Compound; Symmetry; Case; Theory; Remark; Result
YZnAl; P63/mmc; (10-10) surface, ending in half a plane of Y over ZnAl; DFT-r2SCAN; -; work function φ 2.89 eV
triclinic CaSi₂O₅; P1̄; nitrogen dopant on an oxygen site (NO), site 2i at 0.48 0.28 0.12; DFT-HSE06; -; "(0/-1) thermodynamic transition level above the valence band edge 1.91 eV; (0/-1) thermodynamic transition level below the conduction band edge 5.03 eV"
monoclinic Cu₅Ag₂; C2/m; neutral vacant silver site (VAg), Ag-rich; DFT-r2SCAN; -; "defect formation energy (no ionic relaxation) 1.11 eV; change in net magnetisation 0.0 μ_B"
L10 TiRh(001); -; top layer half a plane of Rh, then Ti; DFT-r2SCAN; -; work function φ 4.13 eV
triclinic Rb₄Fe₂S₅(011̄); P1̄; top layer Rb, then 2 Rb, from the bulk band edges; DFT-HSE06; -; IP 4.22 eV
Lu2Sn2O7; Fd-3m; F on O's site, site 48f at 0.41 0.12 0.12; DFT-HSE06; -; "(+1/-1) thermodynamic transition level above the valence band edge 3.87 eV; (+1/-1) thermodynamic transition level below the conduction band edge 0.55 eV"
tetragonal TiPd₂; I4/mmm; neutral vacant palladium site (VPd), Pd-rich; DFT-r2SCAN; -; E_f 1.69 eV
Ag2GeO3; Cmc21; (100) surface, ending in AgO over GeO, from the bulk band edges; DFT-r2SCAN; -; CBM depth below vacuum 5.48 eV
alpha-quartz SiO₂; -; copper–hafnium complex (Cuᵢ–Hf_Si); DFT-r2SCAN; "the host may rearrange around Hf_Si–Cu_i(-1); the host may rearrange around Cu_i(-1)"; E_bind (energy cost of separating the pair) for Hf_Si (q = 0) + Cuᵢ (q = -1) ⇌ (Hf_Si–Cuᵢ) (q = -1) 1.04 eV
SrGa2Ge2O8; P21/c; Sb on Ge's site, site 4e at 0.44 0.7 0.06; r2SCAN with HSE06 band edges; -; "zero-phonon line energy E_ZPL for capture of a hole by the defect with charge 0 3.49 eV; d_FC (hole capture, initial charge state 0) 1.77 eV; mean energy of the phonons coupled to hole capture by a centre of charge 0 51 meV; lower bound on the electron–phonon coupling strength (Huang–Rhys S) for hole capture at defect charge 0 34.7; classical activation barrier to radiationless hole capture at a centre of charge 0 0.42 eV; luminescence peak if a centre of charge 0 captures a hole radiatively 1.72 eV"
NiMn₀.₂₅Cu₀.₇₅F₆; R3̄; disordered solid solution; r2SCAN+U; -; ΔH_f -1.91 eV atom⁻¹
Co2Mn0.5Nb0.5Ga; Fm-3m; random alloy; DFT-r2SCAN; -; ΔH_f -0.28 eV atom⁻¹